First-principles data

* CHCHCC* dissociation into C$_{2}$H$_{2}$* and C2* on the Co/Si-terminated CoSi$_{2}$(110) surface: r2SCAN+rVV10//rev-vdW-DF2 (remark: the same calculation in rev-vdW-DF2 missed its lab check) activation barrier relative to the adsorbed reactant 1.07 eV
* gas-phase ligand exchange MoO2(acac)2 + Al(CH3)3 → MoO2(acac)(CH3) + Al(acac)(CH3)2, acac: acetylacetonate: r2SCAN-D4//ωB97X-D3(BJ) (remark: not checked against measurements) activation enthalpy at 298 K relative to the separated reactants on the singlet surface -18.5 kJ mol⁻¹
* non-crystalline In-Ga oxide of metal composition In:Ga = 1:2, Ga atom (bonded to 4 O; 3.91 Å from the defect) at an O vacancy holding one H (charge +1; as H on metal; the missing O was bonded to 1 In and 2 Ga; nearest metals Ga at 1.9 Å, In at 2.2 Å, Ga at 2.3 Å, Ga at 3.1 Å and Ga at 3.7 Å): r2SCAN (remark: such values missed their lab check; a learned potential made the glass) ⁷¹Ga quadrupolar coupling constant C_Q 10.1 MHz, electric field gradient asymmetry parameter 0.31
* near-surface diffusion of atomic F into the W(110) slab, F coverage 10.5 nm⁻² (6 per cell), least strongly bound atom, lowest-energy subsurface site at depth ≤ 2.15 Å → lowest-energy site at depth 2.15–4.3 Å, others stay on the surface: RPBE on rescaled rev-vdW-DF2 geometries (remark: not checked against measurements; the saddle leads to a state with another adatom moved; not the effective barrier, as the route passes a lower minimum that would trap the atom) transition-state energy relative to the initial state, excluding zero-point energy 1.74 eV
* N on O's site near the interface of amorphous Al2O3 on β-Ga2O3(-201), 3.3 Å into the β-Ga2O3 from interface 1: HSE06 (remark: one site in one model; a metastable level; includes a wider rearrangement of the stack; an unsure charge correction; this method missed its lab check) (+5/+4) charge transition level above the VBM of β-Ga$_{2}$O$_{3}$ 1.16 eV
* reaction Ir(EtCp)(chd)* → Ir(cyclo[CH2CHCHCHCHCH])(EtCp)* + H* on Ir(211) precovered with 7.7 NH per nm², 1.82 nm² cell, chd: 1,3-cyclohexadiene: optB88-vdW//rev-vdW-DF2 (remark: the same calculation in rev-vdW-DF2 missed its lab check on clean surfaces' barriers; an adsorbate's ring lies on the surface, and has nearly left its metal) activation barrier relative to the adsorbed reactant 0.78 eV
* interstitial W in organosilicate glass (SiCOH), CH3/Si = 1/3, charge q = +2, E$_{F}$ − E$_{VBM}$ = E$_{g}$/2, mean of the per-cell minimum-energy sites: r2SCAN+rVV10 on r2SCAN geometries (remark: not checked against measurements; the glass is a bond-switching model) solution energy referenced to bulk W 7.11 eV, formation energy with μ_W set to the energy of an isolated W atom -1.24 eV
* solid Mn(C5H5)(C3H4)(CO)2 (C3H4 has SMILES C=C=C), P21/c molecular crystal with 8 formula units in the primitive unit cell: r2SCAN-D4//rev-vdW-DF2 (remark: the same calculation in rev-vdW-DF2 missed its lab check on differences between like compounds) vibrationless sublimation energy Δ$_{sub}$E at 0 K 84.1 kJ mol⁻¹, heat of sublimation at 298 K (approximated as static energy − 2RT) 79.2 kJ mol⁻¹, D4 term of the sublimation energy excluding zero-point and thermal effects 48.7 kJ mol⁻¹
* Al on Ga's site near the interface of pseudomorphic Al0.25Ga0.75N on GaN(0001), 6.2 Å into the GaN from interface 1, the Ga face, (0001), of GaN against Al0.25Ga0.75N, at a site bonded to 4 N: HSE06 (remark: one site in one model) net spin moment of the cell at charge 0 0.00 μ_B, closest-neighbor bond length of the Al atom, to N, charge state 0 1.895 Å, partial charge of the aluminum atom from intrinsic atomic orbitals, charge state 0 1.08 e
* inward diffusion of Cl at the Si-terminated TaSi2(10-12) surface, 1.0 Cl atoms/nm², from its most stable site up to 2.15 Å deep to that 2.15 to 4.3 Å deep: r2SCAN+rVV10 on rescaled rev-vdW-DF2 geometries (remark: not checked against measurements; a host atom moved far off its site; metastable, as a structure with a displaced host atom lies over 1 eV lower; the saddle leads to a state with a displaced host atom; not the effective barrier, as the route passes a lower minimum that would trap the atom) transition-state energy relative to the initial state, excluding zero-point energy 1.57 eV
* gaseous SiH3Cl, name: chlorosilane: binary-encounter-Bethe (BEB) theory on G0W0 levels//ωB97X-D3(BJ) (remark: not checked against measurements) peak position of the electron-impact ionization cross section 64 eV
* amorphous form of Ga$_{2}$O$_{3}$, O atom (neighbours Ga at 1.85 Å (which has 4 O), Ga at 1.88 Å (5 O), Ga at 2.01 Å (5 O)), pristine structure from quench run 8, 1 eV line broadening, absolute energy scale set by the measured peak of ZnO: r2SCAN with half a core hole (remark: such values missed their lab check; a learned potential made the glass) O K-edge onset energy (σ = 0.25 Mb) 533.34 eV, center of gravity of the O K-edge absorption from 528 to 548 eV 539.06 eV, oxygen K-edge absorption peak energy (1st of 2 peaks) 536.0 eV, photon energy of O K-edge absorption peak 2 of 2 539.8 eV